{"compound": "cubic Ba4Hf3TiO12", "space_group": "No. 229", "method": "r²SCAN+rVV10", "magnetization M [μ_B/atom]": 0.00}
{"compound": "rhombohedral LuScO2", "space_group": "No. 166", "method": "r2SCAN", "E_f [eV per atom]": -3.14}
{"compound": "tetragonal Hf4N5", "space_group": "No. 87", "method": "r2SCAN", "equilibrium crystal shape (ECS) elongation": 1, "particle flatness (Wulff model)": 1, "relative area of the most exposed facet family in the Wulff construction [%]": 62, "surface energy weighted by Wulff facet area fractions [J/m^2]": 1.454, "5 nm particle formation energy [eV per atom]": -1.717, "sphericity Ψ of the equilibrium particle shape": 0.83}
{"compound": "pseudocubic Si3P4", "space_group": "No. 215", "method": "r2SCAN", "magnetization M [μ_B/atom]": 0.00}
{"compound": "Ag2HgSiTe2Se2", "space_group": "C2", "method": "HSE06+D3", "theoretical lowest direct bandgap [eV]": 1.07, "theoretical band gap with SOC [eV]": 0.91, "ρ_calc [g/cc]": 6.63, "ΔE vs. competing phases [meV per atom]": 75}
{"compound": "monoclinic Sc4Te3S2(201)", "space_group": "No. 12", "method": "r2SCAN", "specific surface energy [J/m^2]": 0.39}
{"compound": "rhombohedral Y3MnCo8(10-11)", "space_group": "No. 166", "method": "r2SCAN", "work function [eV]": 2.88}
{"compound": "Cs2Mg(SeO4)2·6H2O", "space_group": "P21/c", "method": "r2SCAN", "mean atomic volume [Å^3/atom]": 12.4}
{"compound": "CrB-type TiB", "method": "r2SCAN", "modulus of rigidity [GPa]": 203, "E-modulus [GPa]": 463, "observed": "TiB (phase not stated): Young's modulus = 371 GPa (reinforcing phase in titanium alloy)"}
{"compound": "tetragonal ScIn(101)", "space_group": "No. 123", "method": "r²SCAN+rVV10", "specific surface energy [J/m^2]": 1.28}
{"compound": "rhombohedral La2MgGeO6", "space_group": "No. 148", "method": "HSE06", "theoretical lowest direct bandgap [eV]": 6.11, "theoretical band gap with SOC [eV]": 5.98}
{"compound": "rhombohedral AlSe", "space_group": "No. 160", "method": "HSE06+D3", "theoretical lowest direct bandgap [eV]": 3.06, "theoretical band gap with SOC [eV]": 1.68, "ρ_calc [g/cc]": 3.68, "ΔE vs. competing phases [meV per atom]": 40}
{"compound": "tetragonal Sc2MgGe2(310)", "space_group": "No. 127", "method": "r2SCAN", "specific surface energy [J/m^2]": 1.32}
{"compound": "monoclinic V5C2(15-2)", "space_group": "No. 12", "method": "r2SCAN", "specific surface energy [J/m^2]": 3.09}
{"compound": "monoclinic La5Ga", "space_group": "No. 12", "method": "r2SCAN", "remark": "the magnetic order is undecided", "magnetization M [μ_B/atom]": 0.05}
{"compound": "Th6MnTl2", "space_group": "P-62m", "method": "r2SCAN", "incompressibility [GPa]": 60}
{"compound": "L21 Ru2CrGe(110)", "method": "r2SCAN", "specific surface energy [J/m^2]": 2.41}
{"compound": "PrIr2Zn4", "space_group": "I4/mmm", "method": "r2SCAN", "mean atomic volume [Å^3/atom]": 16.1}
{"compound": "monoclinic Sr3MgGe2O8(310)", "space_group": "No. 15", "method": "r2SCAN", "specific surface energy [J/m^2]": 1.01}
{"compound": "monoclinic Sr3CaSi2O8(001)", "space_group": "No. 15", "method": "r2SCAN", "remark": "may be polar", "specific surface energy [J/m^2]": 1.96}
{"compound": "triclinic Y12Si5S28", "space_group": "No. 1", "method": "r2SCAN", "modulus of rigidity [GPa]": 34, "E-modulus [GPa]": 88}
{"compound": "monoclinic CaSi7N10(100)", "space_group": "No. 7", "method": "r2SCAN", "specific surface energy [J/m^2]": 1.60}
{"compound": "orthorhombic Rb7O3F", "space_group": "No. 63", "method": "r2SCAN", "equilibrium crystal shape (ECS) elongation": 1.099, "particle flatness (Wulff model)": 1.05, "relative area of the most exposed facet family in the Wulff construction [%]": 57, "surface energy weighted by Wulff facet area fractions [J/m^2]": 0.16, "5 nm particle formation energy [eV per atom]": -1.314, "sphericity Ψ of the equilibrium particle shape": 0.84}
{"compound": "orthorhombic IrGe(011)", "space_group": "No. 62", "method": "PBEsol", "specific surface energy [J/m^2]": 1.52}
{"compound": "rhombohedral Y4Rh9Si5", "space_group": "No. 166", "method": "r2SCAN", "E_f [eV per atom]": -1.08}
{"compound": "tetragonal Ba24ZnV7O40", "space_group": "No. 119", "method": "r²SCAN+U", "E_f [eV per atom]": -2.91}
{"compound": "Sc4TiN4", "space_group": "I4/m", "method": "r2SCAN", "relative area of the {001} form in the equilibrium morphology [%]": 30.6}
{"compound": "In2(CN2)3", "space_group": "R-3c", "system": "gap: G0W0", "method": "the Bethe-Salpeter equation (on r²SCAN's bands, from G0W0's gap)", "theoretical lowest dipole-allowed excitonic transition energy (using the G_0W_0 gap) [eV]": 3.68}
{"compound": "tetragonal Li2SrSiS4", "space_group": "No. 121", "method": "r2SCAN", "mean atomic volume [Å^3/atom]": 20.5}
{"compound": "Bi2O2(SO4)", "space_group": "C2/c", "system": "P on S's site", "method": "r²SCAN, against HSE06's band edges", "defect acceptor level above the valence band edge [eV]": 0.57, "min(ET − EV, EC − ET) for the deepest defect level [eV]": 0.57}
{"compound": "cubic La3Co4Si4", "space_group": "No. 217", "method": "PBEsol", "remark": "the magnetic order is undecided", "magnetization M [μ_B/atom]": 0.09}
{"compound": "orthorhombic PbLa3Te2", "space_group": "No. 71", "method": "r2SCAN", "magnetization M [μ_B/atom]": 0.00}